DFT results

## MoTiSiGe3 in No. 5
PET-OMAD-S (machine-learned potential) results
remark: without LO-TO splitting
highest-frequency Γ mode without LO–TO splitting: 340 cm-1

## MgY2ScC in P4/mmm
DFT (PBEsol) results
remark: without LO-TO splitting
highest-frequency Γ mode without LO–TO splitting: 386 cm-1